TaTiSi4 (Amm2, orthorhombic)
functional: DFT-PBEsol
enthalpy of formation: -0.5 eV/atom

MnS (manganese(II) sulfide) (Fm-3m, cubic)
functional: SevenNet-0 (machine-learned potential)
remark: not the ground state
enthalpy of formation: -0.5 eV/atom
lab value: MnS (α, Fm-3m): formation enthalpy = -51.2 kcal/mol (298 K)